Relaxed structures from a DFT study of the reaction SiH2Cl2(g) → SiHCl2* + H* (dissociative adsorption; SiHCl2 goes to the B atom and H to the Ge atom) at the two atoms of one dimer (bare Ge and bare B) on clean Ge(001)-2×1

They can include metastable forms and reference structures, such as a clean host or a free molecule. Learned potentials proposed many of the starting structures, and made any amorphous part.

A slab (BCl2Ge111H34Si, net moment 1 μB), relaxed in r2SCAN+rVV10 with the first 64 atoms held:
149
Lattice="16.001 0 0 0 16.001 0 0 0 27.5" pbc="T T F"
H 2 0.829 6
H 6 0.829 6
H 10.001 0.829 6
H 14.001 0.829 6
H 2 3.171 6
H 6 3.171 6
H 10.001 3.171 6
H 14.001 3.171 6
H 2 4.829 6
H 6 4.829 6
H 10.001 4.829 6
H 14.001 4.829 6
H 2 7.171 6
H 6 7.171 6
H 10.001 7.171 6
H 14.001 7.171 6
H 2 8.83 6
H 6 8.83 6
H 10.001 8.83 6
H 14.001 8.83 6
H 2 11.172 6
H 6 11.172 6
H 10.001 11.172 6
H 14.001 11.172 6
H 2 12.83 6
H 6 12.83 6
H 10.001 12.83 6
H 14.001 12.83 6
H 2 15.172 6
H 6 15.172 6
H 10.001 15.172 6
H 14.001 15.172 6
Ge 2 2 7
Ge 6 2 7
Ge 10.001 2 7
Ge 14.001 2 7
Ge 2 6 7
Ge 6 6 7
Ge 10.001 6 7
Ge 14.001 6 7
Ge 2 10.001 7
Ge 6 10.001 7
Ge 10.001 10.001 7
Ge 14.001 10.001 7
Ge 2 14.001 7
Ge 6 14.001 7
Ge 10.001 14.001 7
Ge 14.001 14.001 7
Ge 0 2 8.414
Ge 4 2 8.414
Ge 8.001 2 8.414
Ge 12.001 2 8.414
Ge 0 6 8.414
Ge 4 6 8.414
Ge 8.001 6 8.414
Ge 12.001 6 8.414
Ge 0 10.001 8.414
Ge 4 10.001 8.414
Ge 8.001 10.001 8.414
Ge 12.001 10.001 8.414
Ge 0 14.001 8.414
Ge 4 14.001 8.414
Ge 8.001 14.001 8.414
Ge 12.001 14.001 8.414
Ge 4.063 0.001 9.824
Ge 7.992 0.001 9.83
Ge 12.06 0 9.827
Ge 15.983 -0.001 9.83
Ge 4.025 4.005 9.835
Ge 7.942 4.001 9.826
Ge 12.025 3.996 9.817
Ge 15.942 4.002 9.826
Ge 4.063 8 9.828
Ge 7.966 7.999 9.808
Ge 12.057 8.001 9.816
Ge 15.996 8 9.82
Ge 4.014 11.998 9.83
Ge 7.93 12.003 9.82
Ge 12.026 12.004 9.813
Ge 15.932 11.996 9.83
Ge 2.031 0 11.145
Ge 1.973 4.002 11.147
Ge 9.985 3.986 11.129
Ge 10.008 7.992 11.107
Ge 1.964 11.998 11.149
Ge 9.979 12.037 11.108
Ge 10.036 0.005 11.161
Ge 2.033 7.999 11.152
Ge 6.03 0.007 11.331
Ge 13.973 3.997 11.332
Ge 6.029 8.001 11.341
Ge 14.034 7.99 11.308
Ge 5.973 12 11.344
Ge 13.958 11.985 11.346
Ge 14.022 15.993 11.338
Ge 5.987 4.02 11.353
Ge 9.914 10.019 12.433
Ge 2.001 2 12.536
Ge 10.001 2.009 12.548
Ge 2.003 5.999 12.544
Ge 9.98 5.992 12.478
Ge 1.983 9.999 12.542
Ge 1.994 14.001 12.535
Ge 9.993 14 12.54
Ge 6.002 2.008 12.796
Ge 13.999 1.999 12.795
Ge 6.041 6.024 12.836
Ge 14.007 6.008 12.782
Ge 6 9.995 12.813
Ge 13.98 9.958 12.797
Ge 5.995 14.009 12.795
Ge 13.988 13.987 12.803
Ge 11.882 6.183 14.048
Ge 11.79 9.806 14.006
Ge 3.912 1.877 14.13
Ge 11.913 1.899 14.141
Ge 0.086 2.128 14.128
Ge 8.084 2.157 14.14
Ge 0.084 5.867 14.138
Ge 8.182 5.947 14.135
Ge 3.924 6.138 14.141
Ge 3.901 9.872 14.14
Ge 0.068 10.118 14.145
Ge 8.134 10.141 14.101
Ge 0.08 13.867 14.13
Ge 8.081 13.892 14.13
Ge 3.906 14.134 14.131
Ge 11.894 14.073 14.143
Ge 8.985 0.024 14.907
Ge 3.015 4.008 14.919
Ge 11.005 4.047 14.935
Ge 0.981 7.992 14.931
Ge 3.004 12.004 14.919
Ge 0.981 15.998 14.915
B 11.239 7.957 15.021
Ge 10.944 11.937 14.959
Ge 8.957 8.072 15.194
Ge 3.372 0.005 15.744
Ge 0.619 3.995 15.749
Ge 8.62 4.043 15.737
Ge 0.61 12 15.749
Ge 8.562 12.003 15.737
Ge 11.37 15.993 15.736
Ge 3.371 8.003 15.758
H 12.066 8.435 15.816
Si 11.071 7.347 16.959
H 10.064 6.295 17.219
Cl 12.856 6.483 17.576
Cl 10.723 8.939 18.213

A slab (BCl2Ge111H34Si, net moment 1 μB), relaxed in r2SCAN+rVV10 with the first 64 atoms held:
149
Lattice="16.001 0 0 0 16.001 0 0 0 27.5" pbc="T T F"
H 2 0.829 6
H 6 0.829 6
H 10.001 0.829 6
H 14.001 0.829 6
H 2 3.171 6
H 6 3.171 6
H 10.001 3.171 6
H 14.001 3.171 6
H 2 4.829 6
H 6 4.829 6
H 10.001 4.829 6
H 14.001 4.829 6
H 2 7.171 6
H 6 7.171 6
H 10.001 7.171 6
H 14.001 7.171 6
H 2 8.83 6
H 6 8.83 6
H 10.001 8.83 6
H 14.001 8.83 6
H 2 11.172 6
H 6 11.172 6
H 10.001 11.172 6
H 14.001 11.172 6
H 2 12.83 6
H 6 12.83 6
H 10.001 12.83 6
H 14.001 12.83 6
H 2 15.172 6
H 6 15.172 6
H 10.001 15.172 6
H 14.001 15.172 6
Ge 2 2 7
Ge 6 2 7
Ge 10.001 2 7
Ge 14.001 2 7
Ge 2 6 7
Ge 6 6 7
Ge 10.001 6 7
Ge 14.001 6 7
Ge 2 10.001 7
Ge 6 10.001 7
Ge 10.001 10.001 7
Ge 14.001 10.001 7
Ge 2 14.001 7
Ge 6 14.001 7
Ge 10.001 14.001 7
Ge 14.001 14.001 7
Ge 0 2 8.414
Ge 4 2 8.414
Ge 8.001 2 8.414
Ge 12.001 2 8.414
Ge 0 6 8.414
Ge 4 6 8.414
Ge 8.001 6 8.414
Ge 12.001 6 8.414
Ge 0 10.001 8.414
Ge 4 10.001 8.414
Ge 8.001 10.001 8.414
Ge 12.001 10.001 8.414
Ge 0 14.001 8.414
Ge 4 14.001 8.414
Ge 8.001 14.001 8.414
Ge 12.001 14.001 8.414
Ge 4.062 0 9.825
Ge 7.987 -0.001 9.827
Ge 12.058 0 9.827
Ge 15.984 0 9.827
Ge 4.018 4.001 9.828
Ge 7.936 4.001 9.822
Ge 12.023 3.996 9.815
Ge 15.938 4.002 9.825
Ge 4.066 8 9.827
Ge 7.98 8.003 9.82
Ge 12.053 8 9.824
Ge 15.992 8.001 9.821
Ge 4.018 11.998 9.829
Ge 7.939 12 9.825
Ge 12.023 12.004 9.816
Ge 15.937 11.998 9.826
Ge 2.03 0 11.145
Ge 1.969 3.998 11.143
Ge 9.98 3.978 11.119
Ge 2.033 7.999 11.146
Ge 10.017 8.004 11.142
Ge 1.968 11.997 11.145
Ge 9.983 12.022 11.126
Ge 10.028 -0.002 11.154
Ge 6.029 0.001 11.332
Ge 14.023 0.001 11.334
Ge 5.975 4.009 11.339
Ge 13.97 4.008 11.332
Ge 6.032 8 11.34
Ge 14.031 8.001 11.313
Ge 5.976 11.994 11.341
Ge 13.967 11.996 11.334
Ge 1.996 2 12.537
Ge 9.997 1.999 12.528
Ge 1.994 5.996 12.532
Ge 9.964 5.982 12.497
Ge 1.992 9.998 12.539
Ge 9.968 10.022 12.513
Ge 1.996 13.999 12.531
Ge 9.999 14 12.536
Ge 6.002 2.004 12.793
Ge 13.999 2.009 12.788
Ge 6.01 6.005 12.815
Ge 13.994 6.018 12.786
Ge 6.007 9.995 12.813
Ge 13.99 9.984 12.787
Ge 5.998 14 12.794
Ge 13.996 13.997 12.793
Ge 3.911 1.874 14.129
Ge 11.9 1.911 14.107
Ge 0.08 2.135 14.132
Ge 8.09 2.141 14.13
Ge 0.08 5.874 14.123
Ge 8.115 5.88 14.135
Ge 3.906 6.131 14.129
Ge 11.89 6.197 14.093
Ge 11.906 9.807 14.135
Ge 3.908 9.869 14.132
Ge 0.074 10.126 14.13
Ge 8.108 10.115 14.14
Ge 0.083 13.872 14.126
Ge 8.086 13.871 14.13
Ge 3.907 14.13 14.128
Ge 11.906 14.093 14.134
B 11.059 8.001 14.65
Ge 0.979 0.003 14.913
Ge 8.991 0.005 14.895
Ge 3.007 4.003 14.917
Ge 0.979 8 14.919
Ge 10.971 11.942 14.925
Ge 3.005 11.999 14.913
Ge 10.996 4.059 14.95
Ge 9.038 7.998 14.957
Ge 3.37 0.001 15.74
Ge 11.375 0.014 15.723
Ge 0.612 4.008 15.744
Ge 3.367 7.999 15.745
Ge 0.613 12.001 15.74
Ge 8.59 11.991 15.744
Ge 8.589 4.014 15.762
Cl 13.928 7.003 17.138
Cl 12.57 3.962 17.521
H 11.132 6.45 17.598
Si 12.44 5.95 18.053
H 12.635 6.021 19.51

A slab (BCl2Ge111H34Si, net moment 1 μB), relaxed in r2SCAN+rVV10 with the first 64 atoms held:
149
Lattice="16.001 0 0 0 16.001 0 0 0 27.5" pbc="T T F"
H 2 0.829 6
H 6 0.829 6
H 10.001 0.829 6
H 14.001 0.829 6
H 2 3.171 6
H 6 3.171 6
H 10.001 3.171 6
H 14.001 3.171 6
H 2 4.829 6
H 6 4.829 6
H 10.001 4.829 6
H 14.001 4.829 6
H 2 7.171 6
H 6 7.171 6
H 10.001 7.171 6
H 14.001 7.171 6
H 2 8.83 6
H 6 8.83 6
H 10.001 8.83 6
H 14.001 8.83 6
H 2 11.172 6
H 6 11.172 6
H 10.001 11.172 6
H 14.001 11.172 6
H 2 12.83 6
H 6 12.83 6
H 10.001 12.83 6
H 14.001 12.83 6
H 2 15.172 6
H 6 15.172 6
H 10.001 15.172 6
H 14.001 15.172 6
Ge 2 2 7
Ge 6 2 7
Ge 10.001 2 7
Ge 14.001 2 7
Ge 2 6 7
Ge 6 6 7
Ge 10.001 6 7
Ge 14.001 6 7
Ge 2 10.001 7
Ge 6 10.001 7
Ge 10.001 10.001 7
Ge 14.001 10.001 7
Ge 2 14.001 7
Ge 6 14.001 7
Ge 10.001 14.001 7
Ge 14.001 14.001 7
Ge 0 2 8.414
Ge 4 2 8.414
Ge 8.001 2 8.414
Ge 12.001 2 8.414
Ge 0 6 8.414
Ge 4 6 8.414
Ge 8.001 6 8.414
Ge 12.001 6 8.414
Ge 0 10.001 8.414
Ge 4 10.001 8.414
Ge 8.001 10.001 8.414
Ge 12.001 10.001 8.414
Ge 0 14.001 8.414
Ge 4 14.001 8.414
Ge 8.001 14.001 8.414
Ge 12.001 14.001 8.414
Ge 4.063 -0.001 9.824
Ge 7.987 0.002 9.828
Ge 12.057 -0.001 9.827
Ge 15.983 0.001 9.828
Ge 4.018 4.002 9.829
Ge 7.94 4.002 9.825
Ge 12.023 3.997 9.817
Ge 15.937 4.002 9.826
Ge 4.067 8.001 9.827
Ge 7.98 7.999 9.82
Ge 12.053 8 9.823
Ge 15.992 8 9.82
Ge 4.02 11.999 9.828
Ge 7.937 12 9.822
Ge 12.023 12.004 9.814
Ge 15.938 11.999 9.824
Ge 2.031 0 11.145
Ge 1.968 4.002 11.145
Ge 9.984 3.979 11.129
Ge 2.033 8.001 11.145
Ge 10.017 8.001 11.141
Ge 1.969 12.001 11.142
Ge 9.98 12.026 11.12
Ge 10.028 0.002 11.156
Ge 14.022 0 11.335
Ge 5.976 4.007 11.341
Ge 13.968 4.005 11.334
Ge 6.032 8.001 11.34
Ge 14.03 8 11.313
Ge 5.976 11.993 11.34
Ge 13.969 11.996 11.33
Ge 6.029 15.998 11.332
Ge 1.998 2.001 12.535
Ge 9.996 2.001 12.541
Ge 1.994 6.002 12.536
Ge 9.969 5.983 12.511
Ge 1.998 10.003 12.533
Ge 9.962 10.022 12.495
Ge 1.998 14 12.533
Ge 9.999 14.002 12.53
Ge 5.999 1.999 12.792
Ge 13.994 2.006 12.794
Ge 6.008 6.006 12.814
Ge 13.99 6.016 12.788
Ge 6.013 9.996 12.815
Ge 13.992 9.986 12.78
Ge 6.005 13.997 12.796
Ge 13.997 13.994 12.791
Ge 3.911 1.872 14.129
Ge 11.905 1.907 14.138
Ge 0.082 2.128 14.127
Ge 8.083 2.124 14.133
Ge 0.077 5.872 14.127
Ge 8.11 5.885 14.14
Ge 3.908 6.133 14.132
Ge 11.905 6.191 14.135
Ge 11.884 9.808 14.086
Ge 3.91 9.871 14.131
Ge 0.079 10.128 14.121
Ge 8.118 10.123 14.138
Ge 0.083 13.868 14.127
Ge 8.094 13.856 14.134
Ge 3.911 14.128 14.128
Ge 11.898 14.094 14.11
B 11.067 8 14.656
Ge 3.01 4.002 14.916
Ge 10.967 4.056 14.928
Ge 0.979 8 14.915
Ge 3.009 12 14.921
Ge 0.981 15.999 14.913
Ge 8.991 15.993 14.899
Ge 9.043 8.002 14.953
Ge 11.001 11.948 14.976
Ge 3.372 -0.001 15.74
Ge 0.617 3.999 15.74
Ge 8.584 4.007 15.743
Ge 3.365 8.003 15.744
Ge 0.611 11.997 15.739
Ge 11.374 15.989 15.731
Ge 8.585 11.984 15.773
H 13.998 9.862 16.374
Cl 12.505 12.065 17.499
Si 13.188 10.111 17.58
H 12.009 9.238 17.697
Cl 14.363 9.911 19.226

A slab (BCl2Ge111H34Si, net moment 1 μB), relaxed in r2SCAN+rVV10 with the first 64 atoms held:
149
Lattice="16.001 0 0 0 16.001 0 0 0 27.5" pbc="T T F"
H 2 0.829 6
H 6 0.829 6
H 10.001 0.829 6
H 14.001 0.829 6
H 2 3.171 6
H 6 3.171 6
H 10.001 3.171 6
H 14.001 3.171 6
H 2 4.829 6
H 6 4.829 6
H 10.001 4.829 6
H 14.001 4.829 6
H 2 7.171 6
H 6 7.171 6
H 10.001 7.171 6
H 14.001 7.171 6
H 2 8.83 6
H 6 8.83 6
H 10.001 8.83 6
H 14.001 8.83 6
H 2 11.172 6
H 6 11.172 6
H 10.001 11.172 6
H 14.001 11.172 6
H 2 12.83 6
H 6 12.83 6
H 10.001 12.83 6
H 14.001 12.83 6
H 2 15.172 6
H 6 15.172 6
H 10.001 15.172 6
H 14.001 15.172 6
Ge 2 2 7
Ge 6 2 7
Ge 10.001 2 7
Ge 14.001 2 7
Ge 2 6 7
Ge 6 6 7
Ge 10.001 6 7
Ge 14.001 6 7
Ge 2 10.001 7
Ge 6 10.001 7
Ge 10.001 10.001 7
Ge 14.001 10.001 7
Ge 2 14.001 7
Ge 6 14.001 7
Ge 10.001 14.001 7
Ge 14.001 14.001 7
Ge 0 2 8.414
Ge 4 2 8.414
Ge 8.001 2 8.414
Ge 12.001 2 8.414
Ge 0 6 8.414
Ge 4 6 8.414
Ge 8.001 6 8.414
Ge 12.001 6 8.414
Ge 0 10.001 8.414
Ge 4 10.001 8.414
Ge 8.001 10.001 8.414
Ge 12.001 10.001 8.414
Ge 0 14.001 8.414
Ge 4 14.001 8.414
Ge 8.001 14.001 8.414
Ge 12.001 14.001 8.414
Ge 7.987 0.003 9.829
Ge 12.059 0 9.826
Ge 15.982 -0.001 9.826
Ge 4.017 4.002 9.829
Ge 7.936 3.999 9.82
Ge 12.029 3.997 9.816
Ge 15.936 4.003 9.828
Ge 4.061 8.002 9.821
Ge 7.981 8.001 9.822
Ge 12.06 7.999 9.82
Ge 15.998 8.003 9.817
Ge 4.02 11.997 9.832
Ge 7.936 12.001 9.826
Ge 12.023 12.006 9.82
Ge 15.933 11.996 9.831
Ge 4.056 15.998 9.82
Ge 1.97 4.001 11.146
Ge 9.981 3.989 11.115
Ge 2.035 8.003 11.146
Ge 10.026 8.024 11.139
Ge 1.968 11.997 11.145
Ge 9.979 12.021 11.127
Ge 2.027 15.998 11.144
Ge 10.032 -0.001 11.158
Ge 5.979 4.015 11.339
Ge 13.967 4.012 11.343
Ge 6.023 8.016 11.328
Ge 14.039 8.011 11.305
Ge 5.978 11.98 11.349
Ge 13.963 11.983 11.345
Ge 6.021 15.986 11.323
Ge 14.024 15.991 11.334
Ge 1.995 1.998 12.531
Ge 10.02 2.022 12.534
Ge 1.987 6 12.533
Ge 9.968 5.97 12.476
Ge 1.993 10.002 12.541
Ge 9.968 10.043 12.503
Ge 1.995 13.999 12.533
Ge 10.001 14.004 12.544
Ge 5.959 1.994 12.768
Ge 14.009 1.996 12.787
Ge 5.983 6.024 12.799
Ge 13.99 6.037 12.783
Ge 6.031 9.985 12.833
Ge 13.967 9.972 12.808
Ge 5.992 13.992 12.796
Ge 13.993 13.987 12.799
Ge 11.864 6.284 14.044
Ge 3.896 1.87 14.136
Ge 11.929 1.874 14.134
Ge 8.055 2.003 14.08
Ge 0.088 2.128 14.128
Ge 0.075 5.884 14.121
Ge 3.895 6.143 14.138
Ge 8.103 6.073 14.08
Ge 11.856 9.747 14.117
Ge 3.913 9.861 14.136
Ge 8.157 10.048 14.134
Ge 0.071 10.12 14.123
Ge 8.076 13.816 14.137
Ge 0.082 13.861 14.13
Ge 3.902 14.121 14.13
Ge 11.9 14.051 14.139
Ge 3 4.009 14.912
Ge 11.191 4.095 14.918
Ge 0.974 8.003 14.929
Ge 10.984 11.893 14.947
Ge 3.003 11.988 14.915
Ge 9.011 15.92 14.924
Ge 0.98 15.993 14.914
B 11.193 7.987 15.08
Ge 9.052 8.027 15.248
Ge 8.744 4.031 15.287
Ge 0.605 4.011 15.737
Ge 8.597 11.939 15.738
Ge 0.61 11.986 15.742
Ge 3.371 15.993 15.746
Ge 11.399 15.971 15.742
Ge 3.368 8.005 15.767
H 8.588 7.988 16.718
Si 11.933 7.884 16.899
Cl 14.021 7.984 16.897
Cl 11.455 6.077 17.826
H 11.512 8.923 17.869

A slab (BCl2Ge111H34Si, net moment 1 μB), relaxed in r2SCAN+rVV10 with the first 64 atoms held:
149
Lattice="16.001 0 0 0 16.001 0 0 0 27.5" pbc="T T F"
H 2 0.829 6
H 6 0.829 6
H 10.001 0.829 6
H 14.001 0.829 6
H 2 3.171 6
H 6 3.171 6
H 10.001 3.171 6
H 14.001 3.171 6
H 2 4.829 6
H 6 4.829 6
H 10.001 4.829 6
H 14.001 4.829 6
H 2 7.171 6
H 6 7.171 6
H 10.001 7.171 6
H 14.001 7.171 6
H 2 8.83 6
H 6 8.83 6
H 10.001 8.83 6
H 14.001 8.83 6
H 2 11.172 6
H 6 11.172 6
H 10.001 11.172 6
H 14.001 11.172 6
H 2 12.83 6
H 6 12.83 6
H 10.001 12.83 6
H 14.001 12.83 6
H 2 15.172 6
H 6 15.172 6
H 10.001 15.172 6
H 14.001 15.172 6
Ge 2 2 7
Ge 6 2 7
Ge 10.001 2 7
Ge 14.001 2 7
Ge 2 6 7
Ge 6 6 7
Ge 10.001 6 7
Ge 14.001 6 7
Ge 2 10.001 7
Ge 6 10.001 7
Ge 10.001 10.001 7
Ge 14.001 10.001 7
Ge 2 14.001 7
Ge 6 14.001 7
Ge 10.001 14.001 7
Ge 14.001 14.001 7
Ge 0 2 8.414
Ge 4 2 8.414
Ge 8.001 2 8.414
Ge 12.001 2 8.414
Ge 0 6 8.414
Ge 4 6 8.414
Ge 8.001 6 8.414
Ge 12.001 6 8.414
Ge 0 10.001 8.414
Ge 4 10.001 8.414
Ge 8.001 10.001 8.414
Ge 12.001 10.001 8.414
Ge 0 14.001 8.414
Ge 4 14.001 8.414
Ge 8.001 14.001 8.414
Ge 12.001 14.001 8.414
Ge 7.989 0.001 9.83
Ge 12.059 0 9.827
Ge 15.982 -0.001 9.826
Ge 4.017 4.003 9.83
Ge 7.937 4 9.82
Ge 12.029 3.997 9.816
Ge 15.936 4.003 9.828
Ge 4.061 8.002 9.823
Ge 7.979 7.998 9.822
Ge 12.059 7.998 9.821
Ge 15.998 8.002 9.817
Ge 4.02 11.997 9.834
Ge 7.935 12.003 9.824
Ge 12.022 12.007 9.818
Ge 15.934 11.998 9.829
Ge 4.057 15.999 9.82
Ge 1.968 4.002 11.148
Ge 9.982 3.986 11.116
Ge 2.034 8.004 11.148
Ge 10.022 8.015 11.138
Ge 1.967 11.996 11.147
Ge 9.978 12.019 11.122
Ge 2.028 15.998 11.144
Ge 10.033 15.988 11.161
Ge 5.98 4.017 11.34
Ge 13.968 4.013 11.342
Ge 6.023 8.018 11.329
Ge 14.04 8.012 11.305
Ge 5.979 11.982 11.35
Ge 13.964 11.99 11.339
Ge 6.023 15.986 11.323
Ge 14.024 15.992 11.334
Ge 1.996 1.998 12.531
Ge 10.019 2.014 12.528
Ge 1.99 6.002 12.538
Ge 9.975 5.962 12.487
Ge 1.994 10 12.546
Ge 9.959 10.038 12.487
Ge 1.997 13.999 12.533
Ge 10.004 13.992 12.552
Ge 5.961 1.994 12.768
Ge 14.01 1.998 12.786
Ge 5.99 6.027 12.8
Ge 13.989 6.037 12.784
Ge 6.037 9.988 12.834
Ge 13.967 9.981 12.796
Ge 5.997 13.993 12.797
Ge 13.991 13.989 12.802
Ge 3.897 1.87 14.135
Ge 11.926 1.885 14.127
Ge 8.057 2.003 14.079
Ge 0.088 2.128 14.128
Ge 0.073 5.884 14.128
Ge 3.902 6.144 14.14
Ge 8.107 6.09 14.087
Ge 11.873 6.296 14.064
Ge 11.846 9.764 14.078
Ge 3.919 9.867 14.136
Ge 0.063 10.128 14.13
Ge 8.163 10.055 14.135
Ge 8.078 13.811 14.142
Ge 0.083 13.866 14.128
Ge 3.906 14.124 14.129
Ge 11.903 14.053 14.153
Ge 3.006 4.01 14.912
Ge 11.191 4.102 14.919
Ge 0.974 8.009 14.925
Ge 3.007 11.992 14.917
Ge 9.014 15.919 14.921
Ge 0.981 15.996 14.915
Ge 10.988 11.893 14.967
B 11.206 8.015 15.076
Ge 8.744 4.038 15.28
Ge 9.067 8.042 15.256
Ge 0.611 4.006 15.738
Ge 0.613 11.996 15.744
Ge 3.372 15.995 15.747
Ge 11.398 15.984 15.74
Ge 3.364 8.009 15.759
Ge 8.594 11.937 15.756
H 8.596 7.994 16.721
Si 12.016 7.999 16.87
H 13.501 7.998 16.931
Cl 11.442 6.318 17.954
Cl 11.435 9.659 17.977

A slab (BCl2Ge111H34Si, net moment 1 μB), relaxed in r2SCAN+rVV10 with the first 64 atoms held:
149
Lattice="16.001 0 0 0 16.001 0 0 0 27.5" pbc="T T F"
H 2 0.829 6
H 6 0.829 6
H 10.001 0.829 6
H 14.001 0.829 6
H 2 3.171 6
H 6 3.171 6
H 10.001 3.171 6
H 14.001 3.171 6
H 2 4.829 6
H 6 4.829 6
H 10.001 4.829 6
H 14.001 4.829 6
H 2 7.171 6
H 6 7.171 6
H 10.001 7.171 6
H 14.001 7.171 6
H 2 8.83 6
H 6 8.83 6
H 10.001 8.83 6
H 14.001 8.83 6
H 2 11.172 6
H 6 11.172 6
H 10.001 11.172 6
H 14.001 11.172 6
H 2 12.83 6
H 6 12.83 6
H 10.001 12.83 6
H 14.001 12.83 6
H 2 15.172 6
H 6 15.172 6
H 10.001 15.172 6
H 14.001 15.172 6
Ge 2 2 7
Ge 6 2 7
Ge 10.001 2 7
Ge 14.001 2 7
Ge 2 6 7
Ge 6 6 7
Ge 10.001 6 7
Ge 14.001 6 7
Ge 2 10.001 7
Ge 6 10.001 7
Ge 10.001 10.001 7
Ge 14.001 10.001 7
Ge 2 14.001 7
Ge 6 14.001 7
Ge 10.001 14.001 7
Ge 14.001 14.001 7
Ge 0 2 8.414
Ge 4 2 8.414
Ge 8.001 2 8.414
Ge 12.001 2 8.414
Ge 0 6 8.414
Ge 4 6 8.414
Ge 8.001 6 8.414
Ge 12.001 6 8.414
Ge 0 10.001 8.414
Ge 4 10.001 8.414
Ge 8.001 10.001 8.414
Ge 12.001 10.001 8.414
Ge 0 14.001 8.414
Ge 4 14.001 8.414
Ge 8.001 14.001 8.414
Ge 12.001 14.001 8.414
Ge 7.985 0.001 9.825
Ge 12.06 -0.001 9.822
Ge 4.017 4.003 9.83
Ge 7.94 4.001 9.823
Ge 12.026 3.996 9.815
Ge 15.936 4.003 9.826
Ge 4.063 8.002 9.822
Ge 7.988 7.998 9.829
Ge 12.062 7.999 9.822
Ge 15.996 8.003 9.821
Ge 4.019 11.996 9.834
Ge 7.935 12.001 9.827
Ge 12.019 12.008 9.818
Ge 15.934 11.998 9.828
Ge 4.055 15.999 9.819
Ge 15.983 15.999 9.823
Ge 1.969 4.003 11.146
Ge 9.983 3.993 11.125
Ge 2.037 8.005 11.149
Ge 1.966 11.994 11.147
Ge 9.977 12.019 11.128
Ge 2.026 15.998 11.142
Ge 10.029 15.993 11.146
Ge 10.034 8.018 11.152
Ge 5.98 4.017 11.341
Ge 13.966 4.011 11.336
Ge 6.025 8.018 11.329
Ge 14.037 8.012 11.311
Ge 13.962 11.99 11.334
Ge 6.021 15.987 11.321
Ge 14.025 15.989 11.329
Ge 5.977 11.978 11.351
Ge 1.995 1.998 12.528
Ge 10.013 2.009 12.518
Ge 1.992 6.002 12.537
Ge 9.994 5.963 12.51
Ge 9.978 10.044 12.506
Ge 1.995 13.998 12.53
Ge 10.002 14.006 12.541
Ge 1.997 10.001 12.551
Ge 5.959 1.994 12.767
Ge 14.01 1.994 12.776
Ge 5.984 6.028 12.803
Ge 13.978 6.028 12.782
Ge 6.031 9.983 12.839
Ge 13.955 9.988 12.797
Ge 5.991 13.993 12.793
Ge 13.99 13.988 12.795
Ge 3.895 1.868 14.134
Ge 11.925 1.868 14.11
Ge 8.057 1.999 14.073
Ge 0.085 2.125 14.122
Ge 0.064 5.878 14.112
Ge 3.898 6.144 14.147
Ge 8.104 6.083 14.087
Ge 11.891 6.298 14.109
Ge 11.86 9.758 14.124
Ge 3.918 9.859 14.15
Ge 0.054 10.132 14.119
Ge 8.159 10.055 14.133
Ge 8.073 13.813 14.132
Ge 0.081 13.864 14.125
Ge 3.902 14.121 14.127
Ge 11.9 14.058 14.138
Ge 3.003 4.007 14.912
Ge 11.191 4.084 14.875
Ge 0.952 8.007 14.897
Ge 10.982 11.901 14.94
Ge 3.008 11.987 14.919
Ge 9.009 15.914 14.92
Ge 0.979 15.993 14.911
B 11.234 8.013 15.138
Ge 9.092 8.038 15.232
Ge 8.758 4.029 15.269
Ge 0.605 4.006 15.727
Ge 8.594 11.945 15.745
Ge 0.612 11.993 15.738
Ge 3.37 15.992 15.744
Ge 11.4 15.979 15.737
Ge 3.325 8.003 15.76
H 11.675 8.005 16.255
Si 8.35 8.006 17.476
Cl 6.362 8.549 17.556
H 8.451 6.698 18.166
Cl 9.447 9.346 18.59
